* otherwise H-covered 4H-SiC(0001̄), reaction SiHCl(g) → SiHCl* (addition to dangling bonds; the Si atom bridges the two sites) at two neighbouring top atoms (bare C and bare C), surface cell area 0.98 nm²: r2SCAN+rVV10 (remark: the saddle may be that of another motion) TS bond distance Si-C, shorter of the two bonds formed in the reaction 1.85 angstrom, distance between Si and C at the transition state, the longer of two bonds the reaction forms 3.48 angstrom, lower bound on the imaginary vibrational wavenumber of the transition state 37 cm^-1
* H-terminated Si(100)-(2×1), one H per dimer atom, etch step (*Si)2(*SiH)SiH + CF2(g) → (*Si)2SiH-CF2-*SiH (CF2 inserting into the Si-Si dimer bond), surface unit cell of 1.18 nm²: r2SCAN+rVV10 Si-C distance at the transition state (a bond that the reaction forms, shorter of two) 2.10 Å, Si-C distance at the transition state (a bond that the reaction forms, longer of two) 2.85 Å, Si···Si separation in the transition state, a bond that is broken 2.60 angstrom, lower bound on ν‡, the imaginary frequency at the saddle point 95 cm^-1